compound, system, theory, remark, e²qQ/h of ⁷³Ge [MHz], ∫(ρ↑ − ρ↓) dV over the atom's Voronoi cell [electrons]
tetragonal germania, "complex formed by aluminum incorporated on the germanium sublattice and an oxygen monovacancy, charge 0, spin 1/2, about C2v symmetry, nucleus: Ge with 5 O at 1.83 to 1.90 Å, with the most spin, mean of 2 alike", r2SCAN on HSE06 geometries, this charge is never the stable one, 17.4, 0.226